Simulation summary

Ba₂O₁₅P₅Rb in Pc, No. 7; hybrid DFT (HSE06); theoretical lowest direct bandgap 7.26 eV; theoretical E_gap with SO coupling 7.22 eV
K4RuO4 in I4/m; r2SCAN+rVV10 (remark: the magnetic order is undecided); magnetic moment 0.2 μB/atom
stannite CZGeS in I4̄2m, No. 121; r2SCAN+rVV10; shear modulus G 37 GPa; E 96 GPa
Ca₃La₂O₁₂Sb₂Sr in P1, No. 1; r2SCANh; static εr 17
Fe-Co-Al compound Fe₆CoAl in R3̄m, No. 166; DFT (r2SCAN); magnetic moment 2.1 μB/atom
GeSc₂Te₄ in C2/m, No. 12; AMSET without the carriers' screening of phonons (r2SCAN's bands fitted to HSE06's, with spin-orbit coupling); AMSET electron drift mobility at T = 600 K 31 cm² V⁻¹ s⁻¹; AMSET power factor at 600 K and optimal electron doping 21.9 μW/(cm K²); Seebeck coefficient calculated with AMSET at 600 K and an electron concentration of 10¹⁹ cm⁻³ -393 μV K⁻¹; zT_max (n-type, 600 K, assumed κ_lat) 0.79; electron drift mobility along the second-best axis at T = 600 K from AMSET 29 cm² V⁻¹ s⁻¹; electron POP scattering rate at 600 K (undoped crystal) 138.1 per ps
I₃TeTl in P1, No. 1; hybrid DFT (HSE06); theoretical band gap 2.1 eV
Ag₂CdGeTe₄ in I4̄, No. 82, temperature: 300; Boltzmann equation in the hybrid HSE06; direction-averaged lattice thermal conductivity κ_lat at 300 K from the HSE06 phonon BTE 1.25 W/(m K); κL along the lowest-κ direction at 300 K (HSE06, BTE) 1.23 W/(m K); max-to-min anisotropy ratio of the phonon thermal conductivity at 300 K from HSE06 BTE calculations 1.06; mean ratio of phonon linewidth to phonon frequency at 300 K from the Boltzmann equation with HSE06 force constants 4.65 %; coherence (tunnelling) conductivity normalised to total κL at 300 K (HSE06 + BTE) 6.98 %
thallium(I) hexafluoroantimonate in R3̄, No. 148; a fit to the RPA's screening (on r2SCAN's bands); inverse screening length μ 1.36 Å⁻¹
α-praseodymium metaborate; r2SCAN+rVV10 (remark: 4f moments left out); magnetic moment 0.0 μB/atom
rhombohedral GeSe in R3m; r2SCAN+D4; formation energy from the elements -0.2 eV/atom; vs measured: GeSe (Pnma): formation enthalpy = -50.3 kJ/mol, or -0.261 eV/atom (298.15 K, fluorine combustion calorimetry)
AsS₂ in P2₁, No. 4; an optimally tuned hybrid (PBE-based, with a spin-orbit correction); theoretical lowest direct band gap minus fundamental band gap from the optimally tuned hybrid 0.00 eV
barium tungsten oxide (Ba₃W₂O₉) in R3̄c, No. 167; hybrid DFT (HSE06); magnetic moment 0.0 μB/atom
gadolinium tungsten oxide (Gd₂WO₆) in P2₁2₁2₁, No. 19; r2SCAN+U, with HSE06's ε∞; frequency of the highest optical mode at the Γ point (LO–TO splitting included) 839 cm⁻¹; Δn(0) 0.363
chalcopyrite As₂BeSn in I4̄2d, No. 122; DFT (r2SCAN); optical dielectric constant calculated with r2SCAN 11.40
cesium sodium iron fluoride (Cs₂NaFeF₆) in Fm3̄m, No. 225; r2SCAN+U; wavenumber of the softest optical mode at Γ across the two spin configurations 82 cm⁻¹; spin-phonon frequency shift Δω at Γ 1 cm⁻¹
sodium strontium vanadium fluoride (NaSrVF₆) in P2₁2₁2₁, No. 19, element: V; r2SCAN+U+V (U and V by linear response); band gap calculated with r²SCAN+U+V 5.35 eV
iron germanium telluride in P6₃/mmc, No. 194; DFT (r2SCAN); theoretical density 6.78 g/cc; decomposition energy (negative if stable) 34 meV per atom; cohesive energy per atom 3.80 eV/atom; DOS at EF 0.42 per eV per atom; vs measured: density = 7.3 g/cm³ (hexagonal, calculated from X-ray cell)
Ru-Sn compound RuSn₂ in I4/mcm, No. 140; DFT (r2SCAN); theoretical band gap 0.0 eV
AsO₆SbW in Amm2, No. 38; r2SCAN with the gap of HSE06, with independent particles; film extinction coefficient at 248 nm 0.38; 248 nm refractive index (RI) of the film 2.80
titanium tin oxide (TiSn₃O₈) in Immm, No. 71; a calculation of effective masses (r2SCAN on HSE06's structure, without spin-orbit coupling); vertical energy spacing from the valence band edge to the next band below 0.69 eV
cesium beryllium phosphide (CsBe₄P₃) in P4/mmm, No. 123, (001) face; r2SCAN+rVV10 (remark: may be polar); surface energy γ 1.3 J m⁻²
yttrium tungsten oxide (Y₆WO₁₂) in R3̄, No. 148, temperature: 300, mass of: Y, mass: 139.0; Boltzmann equation in PET-MAD, on a structure that the potential relaxed and DFT didn't, with Y's mass set to 139; direction-averaged lattice thermal conductivity κ_lat at 300 K from the phonon BTE with a machine learning potential and one element's atomic mass altered 3.89 W/(m K); phonon thermal conductivity κph in the best heat-conducting direction at 300 K with the mass of one atomic species altered (Boltzmann transport, machine learning interatomic potential) 5.46 W/(m K); smallest principal value of the MLIP-based BTE lattice thermal conductivity tensor at 300 K with the mass of one element artificially altered 3.10 W/(m K); MLIP-BTE phonon thermal conductivity anisotropy factor (highest/lowest direction) at 300 K with one element's atomic mass modified 1.76; average isotopically pure lattice thermal conductivity at 300 K (BTE, machine-learning potential, atomic mass of one element changed) 3.89 W/(m K); mean relative phonon linewidth at 300 K (BTE, machine-learning potential, one element's mass changed) 2.60 %
copper gallium aluminum oxide (Cu₂GaAlO₄) in P3̄m1, No. 164; DFT (r2SCAN); magnetic moment 0.0 μB/atom
magnesium ruthenium phosphide (MgRu₂P) in Cmcm, No. 63, (010) face; DFT (r2SCAN); WF 3.2 eV
tantalum gallium carbide (Ta₄GaC₂) in Cmcm, No. 63; the Boltzmann equation for a metal (on r2SCAN's electron-phonon coupling, with PBEsol's spin-orbit correction); conduction-electron mean free path at 300 K calculated with r2SCAN plus any correction for spin-orbit interaction 4.9 nm; ρph(300 K) 51.09 uOhm cm; electrical resistivity of a square nanowire 8 nm wide at 300 K (r2SCAN, with any SOC correction) 50.9 uOhm cm; τ_Drude (300 K, r2SCAN, SOC-corrected where applicable) 10.4 fs; ratio of worst-direction to best-direction resistivity in r2SCAN, after any SOC correction 2.41; lowest principal value of ρe-ph at 300 K from r2SCAN with any correction for spin-orbit interaction 34.66 uOhm cm
defect chalcopyrite manganese selenogallate; r2SCAN+rVV10; phonon MFP at 50% of cumulative κL at 300 K from the Boltzmann transport equation with r2SCAN 81.6 nm; fractional four-phonon contribution to the inverse lifetime of heat-carrying phonons at 300 K from Boltzmann transport theory at the r2SCAN level 8.5 %
Ca5Si7 in P-62m; vdW-DF-cx, for its lowest face; surface formation energy per unit area 0.93 J m⁻²; WF 3.72 eV
Pb3Cu6ZnFe2S12 in I-4; DFT (r2SCAN) (remark: the magnetic order is undecided); magnetic moment 0.3 μB/atom
V8N in P42/mnm; r2SCAN, with independent particles; film extinction coefficient at 193 nm 2.39; 193 nm refractive index (RI) of the film 1.05; absorber thickness for OD = 3 at λ = 193 nm 47 nm
magnesium cadmium selenide (MgCd₂Se₃) in Imm2, No. 44; DFT (r2SCAN); optical dielectric constant calculated with r2SCAN 5.53
yttrium titanium nitride (Y₈TiN₆) in R3̄, No. 148; DFT (PBEsol); formation energy from the elements -1.4 eV/atom